First-principles data

Formula  Symmetry  Case  Functional  Remark  E(2−/4−) - E_VBM [eV]  E_CBM - E(2−/4−) [eV]
orthorhombic Si2ON2 (disilicon dinitride oxide)  Cmc2_1  Pb substitutional on Si (Pb_Si)  r2SCAN with HSE06 band edges  spin-orbit coupling matters here, and is left out; a charge may not be stable; an unsure finite-size correction; the carriers may be the host's own; the host's gap may be too narrow  6.47  0.15